Calculated properties

Formula & Space group & System & Method & Remark & Result \\
\hline
transition state for protolytic elimination of HBr from NbBr$_{5}$ + CH$_{3}$CH(CH$_{3}$)OH to form Nb(CH$_{3}$CH(CH$_{3}$)O)Br$_{4}$ in the gas phase & - & on the singlet potential energy surface & ωB97X-D3(BJ) & - & magnitude of the imaginary frequency 830 cm-1; total Hirshfeld charge on the first reactant's atoms -0.04 e \\
ZrN(100) + 14.3 S/nm² (adsorbed on the bare surface) & - & periodic surface cell, 0.84 nm² in area & r2SCAN+rVV10 & a rebuilt layer, which a real surface needn't reach; from a provisional projection; its electronic state is in doubt; the slab may be too thin & mean ICOHP of the intact back bonds to N before the modification (lifted surface Zr bonded to 4 S of the added atoms) -3.58 eV; mean ICOHP of the intact back bonds to N after the modification (lifted surface Zr bonded to 4 S of the added atoms) -5.02 eV \\
NH$_{2}$/H-terminated AlN(10$\bar{1}$0) (one NH$_{2}$ per surface Al, one H per surface N) & - & etch step *Al + *NH + HF(g) + NH3(g) → *Al-F + *NH-H + NH3(g) (HF splitting its H-F bond over Al and NH, with NH3 as the proton's relay), simulation box with 0.93 nm² in-plane area & r2SCAN+rVV10 & - & zero-point correction to the co-adsorption energy of both molecules before reaction 0.15 eV \\
bare Pt(111) & - & ordered monolayer of the phosphonic acid C6H7O3P (R-PO(OH)2 → RPO3* + H2, R = phenyl), 5 molecules per nm², 2 per cell & rev-vdW-DF2 & not checked against measurements & reaction energy per molecule (from the uncoated surface and the gas, negative if favourable) -0.22 eV; reaction energy per area (from the uncoated surface and the gas, negative if favourable) -1.1 eV/nm²; work function of the uncoated surface 5.97 eV \\
inward diffusion of N at the Al/Ni-terminated NiAl(110) surface & - & the most weakly bound atom of an adsorbed layer of 10.0 N atoms/nm² (7 per cell), with the others left on the surface, from its most stable site up to 2.15 Å deep to that 2.15 to 4.3 Å deep & BEEF-vdW + harmonic transition-state theory on rescaled rev-vdW-DF2 geometries and vibrations & not checked against measurements; the layer reconstructs the surface, and other reconstructions may be lower & log10 of the rate constant in s⁻¹ (200 °C) 9.2; log10 of the rate constant in s⁻¹ (300 °C) 9.9; log10 of the rate constant in s⁻¹ (400 °C) 10.4 \\
interstitial H near the interface of Al2O3 on cation-terminated In0.5Ga0.5As(001) & - & 4.3 Å into the In0.5Ga0.5As from interface 1, the upper cation-terminated (001) face of In0.5Ga0.5As against Al2O3, bonded to 1 As at charge +1, bonded to 1 Ga at charge -1 & TASK & one site in one model; one charge is only metastable; its depth differs with its charge; the same calculation in HSE06 missed its lab check & transition level above valence band of In0.5Ga0.5As (+1/0) 1.04 eV \\
initial complex formed between IrH(PF$_{3}$)$_{3}$ and CH$_{3}$CH$_{2}$I in the gas phase before the oxidative-addition step that yields IrH(C$_{2}$H$_{5}$)I(PF$_{3}$)$_{3}$ & - & spin singlet & PBE0-D3(BJ)//ωB97X-D3(BJ) & not checked against measurements & enthalpy at 298 K relative to the separated reactants -82.9 kJ/mol \\
V2AlC & P63/mmc & Y migration by the vacancy mechanism, on Al's site, paired with a vacancy of Al & DFT (r2SCAN) & - & magnetic moment of Y (at the transition state) 0 μB; relaxation volume (at the transition state) 12.5 Å³; shortest Y-V distance (at the transition state) 2.66 Å; shortest Y-Al distance (at the transition state) 2.89 Å \\